Calculated properties

MoWMnAl (space group F-43m) by r2SCAN (remark: doubtful) -> V/N 15.1 Å^3/atom
rock-salt InP (space group Fm-3m), Si substituting for In, 1 in 16 by OFR2 (remark: doubtful: it includes the strain energy of another functional's geometry) -> energy of substitution 0.39 eV